compound	functional	remark	log10 of the desorption rate constant in s⁻¹ at 200 °C	log10 of the desorption rate constant in s⁻¹ at 300 °C	log10 of the desorption rate constant in s⁻¹ at 400 °C
CH<sub>3</sub>CH(CH<sub>3</sub>)NC(CH<sub>3</sub>)NC(CH<sub>3</sub>)CH<sub>3</sub> adsorbate on the Co/Si-terminated CoSi(100) facet	detailed balance with unit sticking on optB88-vdW//rev-vdW-DF2	the same calculation in rev-vdW-DF2 missed its lab check on binding energies	-7.7	-2.7	0.8